Simulation summary

Compound & Space group & System & Functional & Remark & Result \\
\hline
BaTiSe$_{2}$H$_{2}$ & Pmm2 & - & PBEsol & - & CBM effective mass 0.62 m0 \\
NbSSe & P3m1 & in the unit cell of MoSSe & r2SCAN & doubtful & density of states within about 0.4 eV of the Fermi energy 0.704 states/eV per atom \\
MgCuCrO4 & Pnma & - & PBE+U & - & largest single-site spin moment (m$_{max}$) 1.890 Bohr magnetons \\
bismuth ruthenium iron oxide (BiRuFe$_{2}$O$_{6}$) & R3 & - & PBEsol & - & ΔH$_{f}$ -1.13 eV atom⁻¹ \\
Co5Ge2Si3 & C2/m & - & PBE & doubtful: it includes the strain energy of another functional's geometry & ΔH$_{f}$ -0.22 eV atom⁻¹ \\
indium gallium arsenide (In$_{2}$GaAs$_{3}$) & I$\bar{4}$m2 & biaxially strained by +3% in the (001) plane & PBEsol & - & unit-cell parameter a 4.330 Å; cell parameter along the c axis 17.30 Å; ρ 5.368 g/cm3; avg. NN distance r$_{NN}$ 2.581 Å; shortest As–neighbor distance in the first coordination shell 2.524 Å; longest As bond length in the first coordination shell 2.644 Å \\
Sr$_{2}$OS & R$\bar{3}$m & - & PBE+D3(BJ) & - & theoretical E$_{g}$ (direct) 2.820 eV \\
GeSi$_{7}$ & Cm & - & PBEsol & doubtful & CBM effective mass 0.26 m0 \\